Calculated properties

r2SCAN-D4/SMD//B3LYP-D4 predicts that the aqueous Si(OH)3-OSiH3 + HF reaction (Si–O cleavage, SiO2 cluster model) (6 further explicit waters, etchant at 1 mol/L, associative path) (remark: this method missed its lab check; in ωB97M-V/SMD it lies below a neighboring minimum, so is no barrier from that side) has a TS3 free energy vs. free reactants (Si-O bond rupture, 25 °C) of 39.2 kJ/mol.

r2SCAN-D4/SMD//B3LYP-D4 predicts that Si–Si bond cleavage in the silicon cluster model SiH(SiH3)2-SiH3 by OH⁻ in the presence of N(CH3)4⁺ in aqueous solution (3 further explicit waters, etchant at 1 mol/L, its parts already together, associative path) (remark: this method missed its lab check; in ωB97M-V/SMD it lies below a neighboring minimum, so is no barrier from that side) has a Gibbs free energy of TS3 (H transfer) relative to the separated reactants at 25 °C of 36.4 kJ/mol.

r2SCAN-D4/SMD//B3LYP-D4 predicts that the aqueous cleavage of the Si-H bond of SiH(GeH3)2-H (a cluster model of SiGe) by OH⁻ (3 further explicit waters, etchant at 1 mol/L, associative path) (remark: this method missed its lab check; in ωB97M-V/SMD it lies below a neighboring minimum, so is no barrier from that side) has a Gibbs free energy of TS3 (H transfer) relative to the separated reactants at 25 °C of 43.9 kJ/mol.

LC-ωPBE-D3(BJ)/SMD//B3LYP-D4 predicts that the aqueous cleavage of the Si-N bond of Si(OH)F2-NHSiH3 (a cluster model of silicon nitride) by HF2⁻ (3 further explicit waters, etchant at 1 mol/L, associative path) (remark: this method missed its lab check; no saddle was found, so a constrained structure stands in for it; in ωB97M-V/SMD it lies below a neighboring minimum, so is no barrier from that side) has a TS3 free energy vs. free reactants (Si-N bond rupture, 25 °C) of -1.5 kJ/mol.

r2SCAN-D4/SMD//B3LYP-D4 predicts that hydrolysis of the Si–N bond in the silicon nitride cluster model Si(NH2)(OH)2-NH2 by water in aqueous solution (3 further explicit waters, in pure water, associative path) (remark: this method missed its lab check; in ωB97M-V/SMD it lies below a neighboring minimum, so is no barrier from that side) has a free energy of the third transition state (2 hydrogen transfers) relative to the isolated reactants at 25 °C of 27.7 kJ/mol.

PBE0-D3(BJ)/SMD//B3LYP-D4 predicts that the aqueous cleavage of the Si-Si bond of SiH3-SiH3 (a cluster model of silicon) by F⁻ (3 further explicit waters, etchant at 1 mol/L, associative path) (remark: this method missed its lab check; no saddle was found, so a constrained structure stands in for it) has a Gibbs free energy of TS3 (Si-O bond formation) relative to the separated reactants at 25 °C of 96.1 kJ/mol.

ωB97M-V/SMD//B3LYP-D4 predicts that the aqueous cleavage of the Ge-Si bond of Ge(OSiH3)2(SiH3)-SiH3 (a cluster model of SiGe under its native oxide) by F⁻ (3 further explicit waters, etchant at 1 mol/L, associative path) (remark: this method missed its lab check; in ωB97M-V/SMD it lies below a neighboring minimum, so is no barrier from that side) has a Gibbs free energy of TS3 (H transfer) relative to the separated reactants at 25 °C of 122.3 kJ/mol.

r2SCAN-D4/SMD//B3LYP-D4 gives the aqueous oxidation of the Ge-S bond of GeH2(OH)-SGeH3 (a cluster model of GeS2) by H2O2 (3 further explicit waters, etchant at 1 mol/L, multistep oxidation) (remark: this method missed its lab check; no saddle was found, so a constrained structure stands in for it) a Gibbs free energy of TS3 (Ge-O bond formation) relative to the separated reactants at 25 °C of -107.4 kJ/mol.

ωB97M-V/SMD//B3LYP-D4 gives the aqueous cleavage of the Si-N bond of SiF3-NHSiH3 (a cluster model of silicon nitride) by OH⁻ (3 further explicit waters, etchant at 1 mol/L, associative path) (remark: this method missed its lab check; in ωB97M-V/SMD it lies below a neighboring minimum, so is no barrier from that side) a Gibbs free energy of TS3 (H transfer) relative to the separated reactants at 25 °C of -23.4 kJ/mol.

ωB97M-V/C-PCM//B3LYP-D4 predicts that the aqueous cleavage of the Si-Si bond of Si(OH)F-Si on an edge of a ten-atom cage cut from silicon and capped with H, as on a (100) face (a cluster model of silicon) by HF (3 further explicit waters, etchant at 1 mol/L, associative path) (remark: this method missed its lab check; in ωB97M-V/SMD it lies below a neighboring minimum, so is no barrier from that side) has a free energy of the third transition state (2 hydrogen transfers) relative to the isolated reactants at 25 °C of 52.5 kJ/mol.

PBE0-D3(BJ)/SMD//B3LYP-D4 gives hydrolytic cleavage of the silicon–oxygen bond of the SiO2 model compound Si(OH)3-OSi(OH)3 by H3O⁺ in aqueous acid (4 further explicit waters, etchant at 1 mol/L, associative path) (remark: this method missed its lab check; in ωB97M-V/SMD it lies below a neighboring minimum, so is no barrier from that side; a structure keeps a stray imaginary mode; probably too high, as the hydronium must stay beside the bond) a Gibbs free energy of TS3 (H transfer) relative to the separated reactants at 25 °C of 72.8 kJ/mol.

PBE0-D3(BJ)/SMD//B3LYP-D4 predicts that the aqueous Ga(OH)2(H2O)-PH2 + HCl reaction (Ga–P cleavage, GaP cluster model) (3 further explicit waters, etchant at 1 mol/L, its parts already together, a path on which the metal first binds the new group) (remark: this method missed its lab check; in ωB97M-V/SMD it lies below a neighboring minimum, so is no barrier from that side; includes the metal's uptake of water; the metal may hold too few waters) has a TS3 free energy vs. free reactants (Ga-P bond rupture, 25 °C) of -29.1 kJ/mol.

PBE0-D3(BJ)/SMD//B3LYP-D4 predicts that the H3PO4-assisted Si(NH2)3-NH2 + H2O reaction (aqueous Si–N cleavage, silicon nitride cluster model) (3 further explicit waters, etchant at 1 mol/L, associative path) (remark: this method missed its lab check; in ωB97M-V/SMD it lies below a neighboring minimum, so is no barrier from that side) has a free energy of the third transition state (2 hydrogen transfers) relative to the isolated reactants at 25 °C of -29.1 kJ/mol.

PBE0-D3(BJ)/SMD//B3LYP-D4 predicts that the aqueous cleavage of the Si-N bond of Si(NHSiH3)2F-NHSiH3 (a cluster model of silicon nitride) by NH2OH (by its O) (3 further explicit waters, etchant at 1 mol/L, associative path) (remark: this method missed its lab check) has a TS3 free energy vs. free reactants (Si-N bond rupture, 25 °C) of 45.1 kJ/mol and a Gibbs free energy of the product complex relative to the separated reactants at 25 °C of 1.2 kJ/mol.

r2SCAN-D4/SMD//B3LYP-D4 gives hydrolysis of the Si–N bond in the silicon nitride cluster model Si(NHSiH3)(OH)2-NHSiH3 by water in aqueous solution (3 further explicit waters, in pure water, associative path) (remark: this method missed its lab check; in ωB97M-V/SMD it lies below a neighboring minimum, so is no barrier from that side) a TS3 free energy vs. free reactants (Si-N bond rupture, 25 °C) of 21.4 kJ/mol.

PBE0-D3(BJ)/SMD//B3LYP-D4 predicts that the aqueous GaCl2(H2O)-AsH2 + HBr reaction (Ga–As cleavage, GaAs cluster model) (3 further explicit waters, etchant at 1 mol/L, its parts already together, a path on which the metal first binds the new group) (remark: this method missed its lab check; in ωB97M-V/SMD it lies below a neighboring minimum, so is no barrier from that side; includes the metal's uptake of water; the metal may hold too few waters) has a TS3 free energy vs. free reactants (Ga-As bond rupture, 25 °C) of 11.3 kJ/mol.

ωB97M-V/C-PCM//B3LYP-D4 gives the aqueous cleavage of the Si-Si bond of SiH2(SiH3)-SiH3 (a cluster model of silicon) by HO2⁻ (keeping its O-O bond) (3 further explicit waters, etchant at 1 mol/L, associative path) (remark: this method missed its lab check; in ωB97M-V/SMD it lies below a neighboring minimum, so is no barrier from that side) a Gibbs free energy of TS3 (H transfer) relative to the separated reactants at 25 °C of 43.8 kJ/mol.

LC-ωPBE-D3(BJ)/SMD//B3LYP-D4 gives the aqueous cleavage of the Sn-O bond of Sn(OH)3-OSn(OH)2CH3 (a cluster model of a tin-oxo resist) by H2O2 (keeping its O-O bond) (3 further explicit waters, etchant at 1 mol/L, a path on which the metal first binds the new group) (remark: this method missed its lab check; in ωB97M-V/SMD it lies below a neighboring minimum, so is no barrier from that side; includes the metal's uptake of water; the metal may hold too few waters; forms with a further bridge, which can be much lower, were left out) a TS3 free energy vs. free reactants (Sn-O bond rupture, 25 °C) of 3.4 kJ/mol.

ωB97M-V/C-PCM//B3LYP-D4 predicts that the aqueous cleavage of the B-N bond of B(OH)2-NHB(NH2)2 (a cluster model of boron nitride) by acid hydrolysis with H3O⁺ (3 further explicit waters, etchant at 1 mol/L, associative path) (remark: this method missed its lab check; in ωB97M-V/SMD it lies below a neighboring minimum, so is no barrier from that side) has a TS3 free energy vs. free reactants (B-N bond rupture, 25 °C) of 14.5 kJ/mol.

PBE0-D3(BJ)/SMD//B3LYP-D4 predicts that aqueous-phase Si–O bond scission in the SiO2 cluster model SiF3-OSiH3 by HF in the presence of H3PO4 (3 further explicit waters, etchant at 1 mol/L, its parts already together, associative path) (remark: this method missed its lab check; in ωB97M-V/SMD it lies below a neighboring minimum, so is no barrier from that side) has a free energy of the third transition state (2 hydrogen transfers) relative to the isolated reactants at 25 °C of 14.7 kJ/mol.

r2SCAN-D4/SMD//B3LYP-D4 gives the aqueous cleavage of the Si-Sn bond of SiF3-SnH3 (a cluster model of SiGeSn) by HF (3 further explicit waters, etchant at 1 mol/L, associative path) (remark: this method missed its lab check; no saddle was found, so a constrained structure stands in for it) a Gibbs free energy change from the separate reactants to transition state 3 (forming the Si–O bond and transferring H) at 25 °C of 32.7 kJ/mol.

LC-ωPBE-D3(BJ)/SMD//B3LYP-D4 gives the aqueous cleavage of the Si-N bond of Si(NH2)2F-NHSiH3 (a cluster model of silicon nitride) by acid hydrolysis with H3O⁺ (3 further explicit waters, etchant at 1 mol/L, associative path) (remark: this method missed its lab check; in ωB97M-V/SMD it lies below a neighboring minimum, so is no barrier from that side) a free energy of the third transition state (2 hydrogen transfers) relative to the isolated reactants at 25 °C of -21.7 kJ/mol.

LC-ωPBE-D3(BJ)/SMD//B3LYP-D4 predicts that the aqueous SiH(OH)2-GeH3 + HF reaction (Si–Ge cleavage, SiGe cluster model) (3 further explicit waters, etchant at 1 mol/L, associative path) (remark: this method missed its lab check; in ωB97M-V/SMD it lies below a neighboring minimum, so is no barrier from that side) has a Gibbs free energy of TS3 (H transfer) relative to the separated reactants at 25 °C of 46.6 kJ/mol.

r2SCAN-D4/SMD//B3LYP-D4 predicts that the aqueous cleavage of the Si-O bond of Si(OH)3-OSn(OH)3 (a cluster model of a silicate of Sn) by H3PO4 (3 further explicit waters, etchant at 1 mol/L, associative path) (remark: this method missed its lab check; in ωB97M-V/SMD it lies below a neighboring minimum, so is no barrier from that side; includes the metal's uptake of water; the metal may hold too few waters; forms with a further bridge, which can be much lower, were left out) has a Gibbs free energy of TS3 (H transfer) relative to the separated reactants at 25 °C of -8.4 kJ/mol, a ΔG(isolated reactants → H-transfer TS4) at 25 °C of -11.1 kJ/mol and a relative free energy ΔG of the Si–O bond-breaking transition state TS5 at 25 °C (separated reactants taken as zero) of -4.8 kJ/mol.

ωB97M-V/C-PCM//B3LYP-D4 predicts that the aqueous cleavage of the Si-Si bond of SiH2F-SiH3 (a cluster model of silicon) by OH⁻ (3 further explicit waters, etchant at 1 mol/L, associative path) (remark: this method missed its lab check; in ωB97M-V/SMD it lies below a neighboring minimum, so is no barrier from that side) has a Gibbs free energy of TS3 (H transfer) relative to the separated reactants at 25 °C of -17.9 kJ/mol.

r2SCAN-D4/SMD//B3LYP-D4 predicts that the aqueous-phase reaction SiH3-SiH3 + HF2⁻ (Si–Si cleavage, Si cluster model) (3 further explicit waters, etchant at 1 mol/L, associative path) (remark: this method missed its lab check; in ωB97M-V/SMD it lies below a neighboring minimum, so is no barrier from that side) has a Gibbs free energy change from the separate reactants to transition state 3 (forming the Si–F bond and transferring H) at 25 °C of 88.2 kJ/mol and a ΔG_TS4 relative to the sum of the isolated reactants (transfer of 2 H, T = 25 °C) of 77.8 kJ/mol.

r2SCAN-D4/SMD//B3LYP-D4 predicts that the F⁻-assisted hydrolysis of the Si–Si bond in the silicon cluster model Si(SiH3)F2-SiH3 in aqueous solution (3 further explicit waters, etchant at 1 mol/L, associative path) (remark: this method missed its lab check; in ωB97M-V/SMD it lies below a neighboring minimum, so is no barrier from that side) has a Gibbs free energy of TS3 (H transfer) relative to the separated reactants at 25 °C of 29.3 kJ/mol.

ωB97M-V/C-PCM//B3LYP-D4 predicts that aqueous Si-O scission with F⁻ as the etching species (SiF3-OSi(OH)F2 cluster for SiO2) (3 further explicit waters, etchant at 1 mol/L, associative path) (remark: this method missed its lab check; in ωB97M-V/SMD it lies below a neighboring minimum, so is no barrier from that side) has a Gibbs free energy of TS3 (H transfer) relative to the separated reactants at 25 °C of -21.1 kJ/mol.

PBE0-D3(BJ)/SMD//B3LYP-D4 predicts that WO2(OH)-OWO2OH + NH2OH(aq) (W–O cleavage, attack via the etchant's O, WO3 cluster model) (3 further explicit waters, etchant at 1 mol/L, a path on which the metal first binds the new group) (remark: this method missed its lab check; no saddle was found, so a constrained structure stands in for it; in ωB97M-V/SMD it lies below a neighboring minimum, so is no barrier from that side; includes the metal's uptake of water; the metal may hold too few waters; forms with a further bridge, which can be much lower, were left out) has a TS3 free energy vs. free reactants (W-O bond rupture, 25 °C) of 6.2 kJ/mol.

ωB97M-V/SMD//B3LYP-D4 gives the aqueous cleavage of the Si-O bond of SiF-O at a corner of the cage Si4O6, whose other corners bear H (a cluster model of SiO2) by water (3 further explicit waters, in pure water, associative path) (remark: this method missed its lab check; in ωB97M-V/SMD it lies below a neighboring minimum, so is no barrier from that side) a ΔG(TS3, Si–O cleavage + H transfer) vs. separated reactants at 25 °C of 16.9 kJ/mol.

ωB97M-V/SMD//B3LYP-D4 predicts that the aqueous cleavage of the Si-H bond of Si(OSiH3)(SiH3)(OH)-H (a cluster model of silicon with oxygen) by OH⁻ (3 further explicit waters, etchant at 1 mol/L, associative path) (remark: this method missed its lab check; in ωB97M-V/SMD it lies below a neighboring minimum, so is no barrier from that side) has a Gibbs free energy of TS3 (H transfer) relative to the separated reactants at 25 °C of 7.5 kJ/mol.

ωB97M-V/SMD//B3LYP-D4 gives Zr-O bond breaking by HF(aq) plus H3O⁺(aq) in ZrO2 modeled as a Zr(OH)2F-OZr(OH)3 cluster (3 further explicit waters, etchant at 1 mol/L, its parts already together, a path on which the metal first binds the new group) (remark: this method missed its lab check; in ωB97M-V/SMD it lies below a neighboring minimum, so is no barrier from that side; includes the metal's uptake of water; the metal may hold too few waters; forms with a further bridge, which can be much lower, were left out) a free energy of the third transition state (2 hydrogen transfers) relative to the isolated reactants at 25 °C of -130.4 kJ/mol.